DFT results

Q: What does r2SCAN+rVV10 give for orthorhombic ordered Cd0.75Zn0.25Te (Pmm2)?
A: The hole effective mass mh* harmonically averaged over directions is 0.224 mₑ.

Q: What does BEEF-vdW give for Pb2CdSnTe4 (R-3m)?
A: The hole effective mass mh* harmonically averaged over directions is 0.324 mₑ.

Q: What does rVV10 give for monoclinic C3BrN (P21/m) (remark: doubtful: it relaxed to a cell whose proportions differ from the given one's by over 8%)?
A: The hole effective mass mh* harmonically averaged over directions is 1.374 mₑ, the Hill-averaged shear modulus GH is 7.30 GPa, the Hill-averaged Young's modulus is 18.98 GPa and the Poisson's ratio (Voigt–Reuss–Hill average) is 0.299.

Task: estimate the r2SCAN+D3(BJ) result for trigonal ZnAt2 (P-3m1).
Answer: hole effective mass mh* harmonically averaged over directions 0.470 mₑ

Q: What does DFT (PBEsol) give for tetragonal GaAsO4 (I-4)?
A: The hole effective mass mh* harmonically averaged over directions is 3.529 mₑ, the Hill-averaged shear modulus GH is 14.18 GPa, the Hill-averaged Young's modulus is 35.51 GPa, the elastic modulus C11 is 50.23 GPa and the elastic modulus C12 is -1.90 GPa.

Task: estimate the AM05 result for trigonal CdZn7S5Se3 (P3m1).
Answer: hole effective mass mh* harmonically averaged over directions 0.451 mₑ

Task: estimate the DFT (r2SCAN) result for Be2Zn2Se3Te (R3m).
Answer: hole effective mass mh* harmonically averaged over directions 0.320 mₑ

Q: What does TPSS give for CsNbOBrCl3 (P1) (remark: doubtful)?
A: The hole effective mass mh* harmonically averaged over directions is 2.813 mₑ.

Task: estimate the r2SCAN+D3(BJ) result for tetragonal ordered AuBr0.5I0.5 (P42cm).
Answer: hole effective mass mh* harmonically averaged over directions 0.585 mₑ

Task: estimate the EV93 result for monoclinic Ba2Ga2O5 (C2/m) (remark: doubtful).
Answer: hole effective mass mh* harmonically averaged over directions 1.502 mₑ

Q: What does vdW-DF2 give for monoclinic BaPb2V6O18 (C2)?
A: The hole effective mass mh* harmonically averaged over directions is 3.951 mₑ.

Q: What does LAK give for cubic TaRuBi (F-43m)?
A: The hole effective mass mh* harmonically averaged over directions is 0.663 mₑ.

Task: estimate the rVV10+U result for orthorhombic TiMnSn2O8 (Immm) (remark: doubtful: the gap is so narrow that the bands may be inverted).
Answer: hole effective mass mh* harmonically averaged over directions 1.591 mₑ

Task: estimate the DFT (PBEsol) result for KBeSb (P63/mmc).
Answer: hole effective mass mh* harmonically averaged over directions 0.279 mₑ, Hill-averaged shear modulus GH 25.28 GPa, Hill-averaged Young's modulus 60.82 GPa, elastic modulus C11 102.8 GPa and elastic modulus C12 25.70 GPa

Q: What does DFT (r2SCAN) give for trigonal SnNbAsO6 (P312)?
A: The hole effective mass mh* harmonically averaged over directions is 1.507 mₑ.

Q: What does r2SCAN+SOC give for tetragonal AgY2AsTe2 (I-4m2)?
A: The hole effective mass mh* harmonically averaged over directions is 0.662 mₑ.

Q: What does TASK give for rhombohedral ZnInAsSe (R3m)?
A: The hole effective mass mh* harmonically averaged over directions is 0.197 mₑ.

Task: estimate the DFT (PBEsol) result for KMg4Bi3 (P4/mmm).
Answer: hole effective mass mh* harmonically averaged over directions 0.298 mₑ, Hill-averaged shear modulus GH 6.01 GPa, Hill-averaged Young's modulus 16.55 GPa, elastic modulus C11 55.37 GPa and elastic modulus C12 8.58 GPa

Q: What does MN15-L give for tetragonal ordered AlP0.25As0.75 (P-4m2)?
A: The hole effective mass mh* harmonically averaged over directions is 0.368 mₑ.

Task: estimate the DFT (LDA) result for monoclinic HgN2 (C2/m).
Answer: hole effective mass mh* harmonically averaged over directions 0.438 mₑ

Q: What does r2SCAN+D3(BJ)-ATM give for AlSiO3 (P-31m)?
A: The hole effective mass mh* harmonically averaged over directions is 0.899 mₑ and the largest normal-mode wavenumber at the simulation cell's Brillouin-zone center is 854.4 cm^-1.

Q: What does DFT (PBEsol) give for monoclinic Mg2CdZnSeS3 (Pm)?
A: The hole effective mass mh* harmonically averaged over directions is 0.481 mₑ, the Hill-averaged shear modulus GH is 19.56 GPa, the Hill-averaged Young's modulus is 52.86 GPa, the largest normal-mode wavenumber at the simulation cell's Brillouin-zone center is 358.8 cm^-1, the E_mix (ref. Mg2CdZnSe4 and Mg2CdZnS4, both Amm2) is 6.658 meV per atom and the Poisson's ratio (Voigt–Reuss–Hill average) is 0.351.

Q: What does DFT (LDA) give for tetragonal NaLiSe (P42/mmc)?
A: The hole effective mass mh* harmonically averaged over directions is 0.661 mₑ.

Q: What does OFR2 give for cubic LaRhTe (F-43m)?
A: The hole effective mass mh* harmonically averaged over directions is 0.228 mₑ.